Computed values

bare, unpassivated (0001) surface of the α polymorph of Al<sub>2</sub>O<sub>3</sub>, C atom (in C2H3O2; bonded to 3 H and C) of reacted acetic acid (split into C2H3O2 (on Al) and H (on O)), at a coverage of 0.73/nm² / PBEsol ΔSCF on r2SCAN+rVV10 geometries (remark: other products may be lower) / C 1s XPS peak position on a binding-energy scale zeroed at the adsorbate-free surface's vacuum level and calibrated with one measured line 290.64 eV
dissociative electron ionisation of an isolated Si<sub>2</sub>H<sub>5</sub> molecule giving neutral SiH<sub>3</sub>SiH, H⁺ and 2 outgoing electrons / ωB97M-V//ωB97X-D3(BJ) (remark: not checked against measurements) / thermodynamic threshold (T = 0 K) 16.36 eV
Cl-covered Si<sub>0.5</sub>Ge<sub>0.5</sub>(100) surface (2×1, 1 Cl on each dimer atom), etch step (*Ge)2(*SiCl)GeCl + HCl(g) → (*Ge)(*SiCl)GeCl2 + *GeH (HCl breaking the Ge-Ge back bond), scission of the 2.45 Å bond at the Ge center initially coordinated by one Cl (2.16 Å), two Ge (2.44, 2.45 Å) and one Si (2.47 Å), 1.22 nm² cell / r2SCAN+rVV10 (remark: one random arrangement of the alloy) / new Ge-Cl bond length in the product 2.16 Å / new Ge-H bond length in the product 1.53 Å
Ni2Al3 (P-3m1), Si on Al's site, the 1a Al site / RPBE (remark: not checked against measurements) / formation energy relative to the most stable Si site in the extreme Ni-rich limit, where a native defect has zero formation energy 0.00 eV / formation energy relative to the most stable Si site in the extreme Al-rich limit, where a native defect has zero formation energy 0.06 eV / formation energy above that of the most favorable Si site, for chemical potentials at the middle of their allowed range 0.00 eV